DFT results

When Al (P6/mmm) is calculated with LDA, the electronic density of states near the Fermi level (within about 0.2 eV) is 0.503 states/eV per atom. We ran optPBE-vdW on Pd7Ge (Fm-3m, cubic) and found that its electronic density of states near the Fermi level (within about 0.2 eV) is 1.360 states/eV per atom, its Voigt–Reuss–Hill shear modulus is 36.82 GPa, its Young's modulus (Voigt–Reuss–Hill average) is 102.5 GPa, its C11 is 184.4 GPa, its C12 is 144.5 GPa and its C44 is 55.47 GPa.